First-principles data

MgCo4Te2Se3 in P1 was studied in DFT-HSE06, where its net magnetic moment μ equals 0.6 Bohr magnetons per atom.
D03 Cu3Al (-1% uniaxial strain along [001]) was studied in DFT-r2SCAN, where its density of states within about 0.2 eV of the Fermi energy equals 0.255 states/eV per atom and its mean carrier speed at the Fermi energy equals 12.23 10⁵ m/s.
ZnSiPSb in Cc, #9 (+1.5% biaxial strain in the (001) plane) was studied in DFT-PBEsol (remark: doubtful), where its static dielectric constant κ equals 16.
calcium fluoride (CaF2) in P42/mnm, #136 was studied in PBEsol+D3, where its formation energy from the elements equals -4.2 eV atom⁻¹. When CaF2 (Fm-3m) is measured, the formation enthalpy is -1228 kJ/mol (298 K).
Sr3BSbO3 in P63/mmc, #194 was studied in DFT-PBEsol, where its CBM effective mass equals 0.82 m₀.
Within DFT-r2SCAN, the W-Mo compound WMo8 in I4/mmm, #139 (+1.2% biaxial strain in the (100) plane) is found to have a density of states within about 0.2 eV of the Fermi energy of 0.546 states/eV per atom, an E(ε) − E(0) of 7.738 meV per atom and an average in-plane normal stress (+ tensile, − compressive) of 6.497 GPa.
Within vdW-DF3-opt1, ordered Ge0.5Si0.5O2 in P2221, #17 is found to have a mean atomic volume of 15 Å³/atom.
zinc selenide (ZnSe) in Fm-3m, #225 was studied in LDA (VWN), where its density of states within about 0.2 eV of the Fermi energy equals 0.380 states/eV per atom and its mean carrier speed at the Fermi energy equals 4.879 10⁵ m/s.
the Ca-Mg-Ag-Au compound Ca6Mg3AgAu2 in Cmmm, #65 was studied in PET-OMAD-S (machine-learned potential), where its bulk elastic modulus equals 35 GPa.
ordered HgS0.25Se0.25Te0.5 in P-42m, #111 was studied in Stillinger-Weber (force field), where its bulk elastic modulus equals 49 GPa.
YGe3 in Pm-3m was studied in DFT-PBEsol, where its mass per unit volume equals 6.604 g/cm³, its average nearest-neighbor distance equals 3.010 angstrom, its lattice parameter a equals 4.257 angstrom and its average distance from the Ge site to its 12 nearest neighbors equals 3.010 angstrom.
Within vdW-DF2, barium strontium cadmium fluoride (BaSrCdF6) in Imm2, #44 is found to have a formation energy from the elements of -3.8 eV atom⁻¹.